With optB88-vdW//rev-vdW-DF2, we obtain for adsorbed AlH(CH3)2 on IrAl(110) (mixed Al/Ir termination, CH3 precoverage 7.8 nm⁻²) (slab area 1.02 × 10⁻¹⁴ cm² per cell) (remark: the same calculation in rev-vdW-DF2 missed its lab check on clean surfaces; an adsorbed state may be short-lived) an adsorption energy (negative if bound) of -0.60 eV. With r2SCAN+rVV10//rev-vdW-DF2, we obtain for Ru(chd)(CO)3 adsorbed on Ru(0001) precovered with 3.8 CO per nm² (1.59 nm² cell, chd: 1,3-cyclohexadiene) (remark: the same calculation in rev-vdW-DF2 missed its lab check on clean surfaces) an adsorption energy (negative if bound) of -4.43 eV and a change in adsorption energy from the clean surface (positive if weaker) of -0.04 eV. With optB88-vdW//rev-vdW-DF2, we obtain for HCOOH on F-precovered Mo(321) (10.8 F/nm²) (slab area 1.11 × 10⁻¹⁴ cm² per cell) (remark: the same calculation in rev-vdW-DF2 missed its lab check on clean surfaces) an adsorption energy (negative if bound) of -0.72 eV and a change in adsorption energy from the clean surface (positive if weaker) of 1.04 eV. With RPBE//rev-vdW-DF2, we obtain for AlH2(2,4-pentanedionato) on the Al-terminated (100) facet of NiAl (acac: acetylacetonate) (remark: the same calculation in rev-vdW-DF2 missed its lab check; a bond is so stretched that an adsorbate may be little more than its pieces) an adsorption energy (negative if bound) of -1.98 eV and a formation energy (against Al(s), CH4(g), H2O(g) and H2(g)) of 3.20 eV. Calculations on EtSH adsorbed on GaN(0001), with three F for every four top Ga atoms (not dissociated, surface concentration 0.95E14 cm-2) with HSE06-D3//r2SCAN+rVV10 (remark: not checked against measurements; the slab has an unscreened polarization field; a bond of the surface opens) yield an adsorption energy (negative if bound) of -2.01 eV. With RPBE-D3//r2SCAN+rVV10, we obtain for SiH3(NMe2) adsorbed on Ge(111), with one Cl on each top Ge atom (not dissociated, surface concentration 0.80E14 cm-2) (remark: not checked against measurements) an adsorption energy (negative if bound) of -0.35 eV. With RPBE//rev-vdW-DF2, we obtain for CO adsorbed on the Si-terminated (011) surface of MnP-type RhSi (axes b < a < c) with 6.3 Cl per nm² adsorbed beforehand (slab area 1.58 × 10⁻¹⁴ cm² per cell) (remark: the same calculation in rev-vdW-DF2 missed its lab check on clean surfaces) an adsorption energy (negative if bound) of -0.83 eV and a change in adsorption energy from the clean surface (positive if weaker) of -0.03 eV. With HSE06-D3//r2SCAN+rVV10, we obtain for AlMe2(OiPr) adsorbed on bare β-Ga2O3(010) (not dissociated, surface concentration 0.73E14 cm-2) (remark: not checked against measurements; counts from the monomer, though the vapour can be largely dimers; the surface is metastable, as it has a lower form; at best metastable, as a reacted form is lower in r2SCAN+rVV10) an adsorption energy (negative if bound) of -4.34 eV.